First-principles data

- gas-phase dissociation tfac → CH3C(O)CHCO + CF3, parent molecule: the neutral radical of the trifluoroacetylacetonato ligand: B2GP-PLYP-D3(BJ)//ωB97X-D3(BJ) (remark: not checked against measurements) bond dissociation energy D_0 0.98 eV
- gas-phase dissociation BMe2(OSiH3) → BMe(OSiH3) + CH3: CCSD(T)//ωB97X-D3(BJ) (remark: not checked against measurements) bond dissociation energy D_0 4.33 eV
- the gas-phase dissociation ZnEt(SH) → Zn(SH) + C2H5: CCSD(T)//ωB97X-D3(BJ) (remark: not checked against measurements) bond dissociation energy D_0 3.01 eV
- unimolecular decomposition of AlH3(C2H4)(g) to AlH2(C2H4)(g) and H(g): r²SCAN-D4//ωB97X-D3(BJ) (remark: not checked against measurements) bond dissociation energy D_0 2.61 eV
- the gas-phase dissociation ScCl2(OMe) → ScCl(OMe) + Cl: r²SCAN-D4//ωB97X-D3(BJ) (remark: not checked against measurements) bond dissociation energy D_0 5.29 eV
- unimolecular decomposition of IrClBr(g) to IrBr(g) and Cl(g): B2GP-PLYP-D3(BJ)//ωB97X-D3(BJ) (remark: not checked against measurements) bond dissociation energy D_0 3.86 eV
- the gas-phase dissociation MgHCl → MgCl + H: PBE0-D3(BJ)//ωB97X-D3(BJ) (remark: not checked against measurements) bond dissociation energy D_0 2.75 eV
- gas-phase dissociation Zr(NMe2)2 → Zr(NMe2) + NMe2: PBE0-D3(BJ)//ωB97X-D3(BJ) (remark: not checked against measurements; a ground state's spin is unsure) bond dissociation energy D_0 3.86 eV
- gas-phase dissociation GeMe(OMe) → Ge(OMe) + CH3: B2GP-PLYP-D3(BJ)//ωB97X-D3(BJ) (remark: not checked against measurements) bond dissociation energy D_0 2.75 eV
- gas-phase atomization of CdO to Cd + O: CCSD(T)//ωB97X-D3(BJ) (remark: not checked against measurements; the neutral has a lower form) bond dissociation energy D_0 0.62 eV
- gas-phase dissociation Hf(NMe2)2(OH) → Hf(NMe2)(OH) + NMe2: r²SCAN-D4//ωB97X-D3(BJ) (remark: not checked against measurements) bond dissociation energy D_0 4.00 eV
- gas-phase dissociation RhCp(N2) → Rh(N2) + Cp: PBE0-D3(BJ)//ωB97X-D3(BJ) (remark: not checked against measurements; a ground state's spin is unsure) bond dissociation energy D_0 3.12 eV
- gas-phase dissociation SrMe → Sr + CH3: ωB97M-V//ωB97X-D3(BJ) (remark: not checked against measurements) bond dissociation energy D_0 1.34 eV
- the gas-phase dissociation SiH3(NC4H8) → SiH2(NC4H8) + H, ligand: pyrrolidino: ωB97M-V//ωB97X-D3(BJ) (remark: not checked against measurements) bond dissociation energy D_0 3.79 eV
- unimolecular decomposition of MnBr(CO)3(g) to Mn(CO)3(g) and Br(g): ωB97M-V//ωB97X-D3(BJ) (remark: not checked against measurements) bond dissociation energy D_0 3.54 eV
- gas-phase dissociation GaCl2(OSiMe3) → GaCl(OSiMe3) + Cl: PBE0-D3(BJ)//ωB97X-D3(BJ) (remark: not checked against measurements) bond dissociation energy D_0 4.17 eV